Calculated properties

compound & space group & case & method & remark & result \\
\hline
β-Si3N4(10-10) with 4.5 NH2 and 4.5 NH per nm² & - & etch step (*N)SiF3 + H2O(g) → *NH + SiF3(OH)(g) (H2O breaking the last Si-N back bond; once the site has reacted with 2 HF; the site also has a dative bond to *NH2), 1.32 nm² cell & transition-state theory on HSE06-D3(BJ)//r²SCAN+rVV10 & r2SCAN+rVV10 missed its lab check on barriers; a higher saddle may lie on the way & log₁₀ of the barrier-crossing rate (s⁻¹ per free site) from the gas phase at 25 °C and 1 Torr -3.1; log₁₀ of the barrier-crossing rate (s⁻¹ per free site) from the gas phase at 250 °C and 1 Torr -1.1; log₁₀ of the barrier-crossing rate (s⁻¹ per free site) from the gas phase at 600 °C and 1 Torr 0.0; decadic logarithm of the barrier-crossing rate constant in s⁻¹ from the adsorbed state at 25 °C -2.5; decadic logarithm of the barrier-crossing rate constant in s⁻¹ from the adsorbed state at 250 °C 3.6; decadic logarithm of the barrier-crossing rate constant in s⁻¹ from the adsorbed state at 600 °C 6.7 \\
hydroxylated m-HfO$_{2}$($\bar{1}$11) (2.3 terminal OH nm⁻², 2.3 bridging OH nm⁻²) & - & reaction O-H* + ZnMe2 → O-ZnMe* + CH4 (first ligand exchange), 1.31 nm² cell & RPBE//r²SCAN+rVV10 & r2SCAN+rVV10 missed its lab check on barriers; the reference surface relaxed to a lower form & activation energy from the adsorbed state 0.79 eV; TS energy relative to isolated reactants 1.13 eV; reverse barrier from the adsorbed products 1.51 eV; effective barrier with desorption included (largest climb from any state to a later one along the reaction path) 1.13 eV \\
4H-SiC & P6$_{3}$mc & Be$_{\mathrm{Si}}$–H$_{\mathrm{i}}$ complex, 4H polytype, charge 0, spin 1/2, on the quasi-cubic site of Si, about C1 symmetry, nucleus: Si with 4 C at 1.87 to 1.92 Å, 1.87 Å from the atom with the most spin & r²SCAN on HSE06 geometries & the isotropic part lacks core polarization & ²⁹Si isotropic hf coupling (A$_{xx}$ + A$_{yy}$ + A$_{zz}$)/3 18.3 MHz; axial component b of the ²⁹Si hyperfine tensor (A∥ = a + 2b) -1.20 MHz \\
amorphous InGaZnO4 & - & In atom (bonded to 4 O; to 5 O without the defect; 2.41 Å from the defect) at an O vacancy (charge +2; the missing O was bonded to 3 In; nearest metals In at 2.1 Å, In at 2.2 Å, In at 2.4 Å, Ga at 3.2 Å and In at 3.3 Å) & LAK on r²SCAN geometries & such values missed their lab check, which had only other elements; a learned potential made the glass & C_Q (e²qQ/h) of ¹¹⁵In 93 MHz \\
zinc-blende SiGe & - & B$_{\mathrm{Si}}$–V$_{\mathrm{Si}}$ complex, an ordered alloy, net spin 2 μB at charge -1 and 1 μB at charge -2 & DD-r²SCAN & the spin is unsure; the pair isn't bound at some charges; such values missed their lab check & E$_{rel}$ (q = -1, from the q = -2 geometry) 0.13 eV; dimensionless Huang–Rhys coupling constant S for the defect relaxing in charge state -1 from its charge -2 geometry 9.5; ħω_eff, charge state q = -1, along the -1/-2 configuration coordinate 14 meV; E$_{rel}$ (q = -2, from the q = -1 geometry) 0.14 eV; dimensionless Huang–Rhys coupling constant S for the defect relaxing in charge state -2 from its charge -1 geometry 9.6; ħω_eff, charge state q = -2, along the -1/-2 configuration coordinate 15 meV \\
wurtzite GaN & P6$_{3}$mc & Al$_{\mathrm{Ga}}$–V$_{\mathrm{Ga}}$ complex, charge -3, C1 symmetry, local vibrational mode: the 2nd highest of 5 found about its light atoms, mostly of atoms other than the defect's Al & PBEsol at r²SCAN's lattice & may lie within the host's longitudinal optical band & ω$_{harm}$ 747 cm-1 \\
W at the fcc Cu Σ13 (431)[$\bar{1}$11] symmetric tilt boundary & - & one solute atom per 0.98 nm² & DFT-r2SCAN & not checked against measurements & solute energy at the fracture surface, left in place after cleavage, relative to substitutional solution in bulk Cu (negative = segregates) 0.52 eV \\
amorphous Al$_{2}$O$_{3}$ (bare surface) & - & etch step CF4(g) → CF3 (on 1 Al and 1 O) + F (on 1 Al) (CF4 breaking its C-F bond), 1.11 nm² cell & rev-vdW-DF2//r²SCAN+rVV10 & not checked against measurements; one patch of a glass that a learned potential made & activation energy from the adsorbed state 1.31 eV; TS energy relative to isolated reactants 1.09 eV; reverse activation energy 3.37 eV; overall forward barrier (maximum energy rise between any two states in reaction order) 1.31 eV \\
otherwise clean GaP(001)-(2×4) with mixed dimers & - & reaction C2H5* + H* → C2H6(g) (recombinative desorption) at the two atoms of one dimer (Ga-C2H5 and P-H), 2.36 nm² cell & rev-vdW-DF2//r²SCAN+rVV10 & r2SCAN+rVV10 missed its lab check on barriers; a higher saddle may lie on the way; the surface rearranged as it relaxed & E$_{a}$ 1.52 eV; reverse barrier from the adsorbed products 1.58 eV \\
amorphous Ga-Zn oxide (Ga:Zn = 1:1) & - & O atom (bonded to 2 Ga and 1 Zn at 1.81 to 2.01 Å), defect-free, quenched sample 4 & LAK on r²SCAN geometries & such values missed their lab check; a learned potential made the glass; the sign means little, as η is near 1 & ¹⁷O quadrupole coupling constant (C_Q) 4.67 MHz \\
amorphous InGaO_x (In/Ga = 1/5) & - & O atom (bonded to 3 Ga; 3.39 Å from the defect) at interstitial H (charge -1; as a hydroxyl; nearest metals Ga at 2.6 Å, In at 2.7 Å, Ga at 2.8 Å, Ga at 2.9 Å and Ga at 3.2 Å) & DFT-r2SCAN & not checked against measurements; a learned potential made the glass; metals trap two of the electrons, and in HSE06 such forms are almost never as stable as charge +1; includes a lasting rearrangement of the glass; without the cell's charged background, about 0.2 eV higher per unit of positive charge; with the core hole its sign may differ & ΔE$_{B}$(O 1s, initial state) with respect to the pristine-film O average 0.75 eV; initial-state oxygen 1s core-electron binding energy minus that of the same atom without the defect 0.07 eV \\
N dangling bond (backed by two Si) near the interface of Si$_{3}$N$_{4}$ on the polar faces of Al$_{0.25}$Ga$_{0.75}$N & - & 4.8 Å into the amorphous Si3N4 from interface 2, the N face, (000-1), of Al0.25Ga0.75N against Si3N4, total charge 0, reaction: N-H + H′2 → N-H′ + HH′ & r²SCAN+rVV10 & one path at one site in one model; more than one step, with one saddle converged; HSE06 and r2SCAN have different tops; not checked against measurements & activation barrier in the forward direction 1.65 eV; reverse activation energy 1.65 eV \\
amorphous Ga-Zn oxide (Ga:Zn = 1:2) & - & Zn atom (with a share of the trapped electrons; neighbours O at 1.99, 1.99 and 2.02 Å; nearest metal Zn at 2.43 Å; 1.76 Å from the defect) at an O vacancy holding one H (charge -1; as H on metal; the missing O was bonded to 4 Zn; nearest metals Zn at 1.8 Å, Zn at 1.8 Å, Zn at 2.0 Å, Zn at 2.2 Å and Ga at 3.1 Å) & HSE06 ΔSCF on r²SCAN geometries & not checked against measurements; a learned potential made the glass; it may ionize in a larger cell; metals trap two of the electrons, and in HSE06 such forms are almost never as stable as charge +1; without the cell's charged background, about 0.2 eV higher per unit of positive charge & Zn 2p XPS binding energy shift vs. the mean over Zn atoms in the defect-free film -0.67 eV \\
gas-phase dissociative electron attachment e⁻ + MgCp(NHtBu) → MgCp⁻ + NHtBu & - & - & ωB97M-V//ωB97X-D3(BJ) & not checked against measurements & thermodynamic threshold energy at 0 K 2.35 eV \\
α-cristobalite SiO$_{2}$(101) slab with 4.9 single Si–OH groups per square nanometer of surface & - & reaction O-H* + BF3 → O-BF2* + HF (first ligand exchange), 1.63 nm² cell & HSE06-D3(BJ)//r²SCAN+rVV10 with a CCSD(T) cluster correction & r2SCAN+rVV10 missed its lab check on barriers & activation energy from the adsorbed state 0.74 eV; TS energy relative to isolated reactants 0.11 eV; reverse barrier from the adsorbed products 0.66 eV; effective barrier with desorption included (largest climb from any state to a later one along the reaction path) 0.74 eV \\
dimerized Ge(100)-(2×1) slab with one Ge–SH and one Ge–H bond per dimer (all Ge–SH on the same side of the row) & - & band of the Hf-S stretch of S bonded to Ge and Hf (mixed with the Ge-S stretch of S bonded to Ge and Hf; one mode per cell) at the reacting site after the step S-H* + HfCl4 → S-HfCl3* + HCl, 1.3 nm² cell & rev-vdW-DF2 & not checked against measurements; the product may have lower forms & integrated IR absorption intensity per cell, polarised along the surface normal 0.2 km/mol \\
a-InGaZnO (In:Ga:Zn = 4:2:3) & - & O atom (of those within 4 Å) whose 1s level changes most at interstitial H (charge -1) & r²SCAN ΔSCF & not checked against measurements; a learned potential made the glass; some sites include a lasting rearrangement of the glass; most sites probably have a lower form & dispersion (1 s.d.) of oxygen 1s core-level shifts among 24 sites 0.44 eV \\
uncovered (110) surface of SnO$_{2}$ with the rutile structure & - & ordered monolayer of the carboxylic acid C12H25NO2 (R-COOH → RCOO* + H*, R = 11-aminoundecyl, H* on a surface anion), 3.11 molecules per nm², 2 per cell & rev-vdW-DF2 & this kind of calculation missed its lab check; sensitive to the slab's thickness & film thickness from the topmost atom of the uncoated substrate to the topmost atom of the monolayer, ignoring hydrogen 10.1 angstrom \\
TiCl$_{4}$ on the CH$_{3}$-modified Al$_{3}$Ti(110) slab (aluminum termination, initial CH$_{3}$ surface density 7.1 per nm²) & - & 1.4 nm² cell & RPBE//rev-vdW-DF2 & the layer has a lower arrangement that the search missed; the layer is metastable; a rough estimate, and no saddle & E$_{pen}$ through the adlayer (relative to the gas phase) 2.64 eV \\
Al & Fm-3m & La migration by the vacancy mechanism, on Al's site, paired with a vacancy of Al & RPBE on r²SCAN geometries & not checked against measurements & migration energy for three-dimensional diffusion 0.65 eV; highest saddle-point energy for solute jumps, relative to the most stable solute–vacancy pair 0.01 eV; vacancy–solute binding energy, positive for attraction 0.63 eV \\
the transition state for diffusion of F into the Ru/Si-terminated CsCl-type RuSi(110) surface & - & 1.4 F atoms/nm², between its most stable site on the surface and that up to 2.15 Å deep & rev-vdW-DF2 & the saddle leads to a state with a displaced host atom & perpendicular height of fluorine measured from the outermost atoms of the clean surface -2.05 angstrom; r(F–nearest Si) 1.65 angstrom; Bader charge of the fluorine atom -0.90 e \\
amorphous InGaO_x (In/Ga = 1/1) & - & In atom (bonded to 6 O; to 5 O without the defect; 2.46 Å from the defect) at interstitial H (charge +1; as a hydroxyl; nearest metals In at 2.5 Å, In at 2.6 Å, In at 2.7 Å, Ga at 2.8 Å and Ga at 2.8 Å) & DFT-r2SCAN & not checked against measurements; a learned potential made the glass; includes a lasting rearrangement of the glass; without the cell's charged background, about 0.2 eV higher per unit of positive charge; with the core hole its sign may differ & ΔE$_{B}$(In 1s, initial state) with respect to the pristine-film In average 0.51 eV; initial-state indium 1s core-electron binding energy minus that of the same atom without the defect 0.24 eV \\
amorphous InZnO_x (In/Zn = 5/1) & - & O atom (neighbours Zn at 1.99 Å (which has 4 O), In at 2.09 Å (6 O), In at 2.18 Å (5 O), In at 2.41 Å (6 O); 2.6 Å from the defect) at interstitial H (charge -1; as H on metal; nearest metals In at 1.9 Å, In at 2.0 Å, In at 2.9 Å, In at 3.1 Å and In at 3.3 Å) & r²SCAN ΔSCF & not checked against measurements; a learned potential made the glass; usually not the lowest form at this charge; includes a lasting rearrangement of the glass; without the cell's charged background, about 0.2 eV higher per unit of positive charge & O 1s XPS binding energy shift vs. the mean over O atoms in the defect-free film -0.26 eV \\
amorphous HfSiO4 & - & reaction Si-O + NH3 → Si-NH2 + H-O of one molecule with one Si-O bond, at one 1.59 Å bond picked for a low product, with the attacked Si bonded to 4 O, and the leaving O to 1 Si and 1 Hf at an angle of 103° to the bond & PBE0-D3(BJ) on r²SCAN+rVV10 geometries & a learned potential made the glass & calculated electronic gap of the cell at k = 0 before the gas molecule enters 6.71 eV; calculated E$_{g}$(Γ) of the cell in the reactant complex 6.51 eV; calculated Γ–Γ gap of the periodic cell in the product configuration 6.68 eV \\
V$_{2}$AlC & P6$_{3}$/mmc & nickel diffusion by exchange with a vacancy, on Al's site, paired with a vacancy of Al & RPBE on r²SCAN geometries & not checked against measurements & vacancy–solute binding energy, positive for attraction -0.11 eV \\
Fe_6 on clean Si(100)-p(2×2) with buckled dimers & - & lowest form found, unreacted with the surface & r²SCAN+rVV10 & this method missed its lab check; an atom lies within the surface; the lowest form lies wholly beneath the top layer; a larger cell may hold a lower, longer shape; its magnetic state differs between methods; the flat form isn't level & E/atom above the bulk metal 0.71 eV; cluster binding energy per atom with respect to atoms in vacuum (> 0 if bound) 4.17 eV \\
ZnS (wurtzite), Cd content 50% of cation sites & - & stress-free, one quasi-random Zn24Cd24S48 cell & r²SCAN+rVV10 & not checked against measurements & piezoelectrically stiffened longitudinal sound velocity along the c axis 5.14 km s⁻¹ \\
biaxially strained (+3.0%) clean Si(001)-(2×1) & - & neutral Bi atom on Si's site, 2.51 nm² cell & RPBE//r²SCAN+rVV10 & r2SCAN+rVV10 missed its lab check; a bare dimer is flat rather than buckled in some state; on this stretched face a flat dimer may be lower; the reference has a trapped carrier, so it depends on that one's depth & segregation energy from the ninth to the second atomic layer, negative if favourable -0.66 eV; energy of the atom in the third layer between the dimer rows relative to the ninth layer -0.52 eV; segregation energy from the ninth to the fourth atomic layer (between the dimer rows), negative if favourable -0.45 eV; segregation energy from the ninth to the sixth atomic layer, negative if favourable -0.13 eV \\
oxygen interstitial in a-In$_{2}$O$_{3}$ & - & at a site where it rests at charge 0 as a peroxide ion, with O bonded to In at 2.20 Å, In at 2.49 Å, In at 2.58 Å, In at 2.65 Å, and O bonded to In at 2.21 Å, In at 2.27 Å, In at 2.31 Å & DFT-r2SCAN & a learned potential made the glass; not checked against measurements, and a related check on crystals missed; a single hole may be bound too weakly; one site in one model; a lower form of another sort isn't counted & (−/0) thermodynamic transition level below the conduction band edge 0.02 eV; (2−/−) thermodynamic transition level below the conduction band edge 0.78 eV; acceptor ionization energy (−/0) 0.93 eV; (2−/−) thermodynamic transition level above the valence band edge 0.17 eV \\
F-precovered Ru(0001) (11.8 F per nm²) with adsorbed Al(CH$_{3}$)$_{3}$ & - & 1.02 nm² cell & rev-vdW-DF2 & it may split as it lands & net charge of the adsorbed species by Bader analysis 0.95 e; work function change upon adsorption, ΔΦ -1.38 eV; top harmonic vibrational frequency of the adsorbed species 3015 cm-1 \\
gallium on the arsenic site near the HfO$_{2}$/GaAs(110) interface & - & 1.1 Å into the GaAs from interface 1, the upper (110) face of GaAs against HfO2, at a site bonded to 3 Ga + 1 Hf & TASK & one site in one model; shallow levels aren't counted & stable charge state at the VBM of GaAs 0.00 e; stable defect charge state at E$_{F}$ = E$_{C}$ of GaAs -2 e \\
w-AlN & - & Ge$_{\mathrm{Al}}$–S$_{\mathrm{N}}$ complex, charge +1, spin 1/2, about Cs symmetry, nucleus: S with 3 Al at 2.23 to 2.27 Å and 1 Ge at 2.34 Å, part of the defect, 2.34 Å from the atom with the most spin & PBEsol on HSE06 geometries & this charge is never the stable one; the isotropic part lacks core polarization & A$_{iso}$(³³S) -1.23 MHz; dipolar part T of the ³³S hyperfine tensor (A∥ = A$_{iso}$ + 2T) -0.25 MHz \\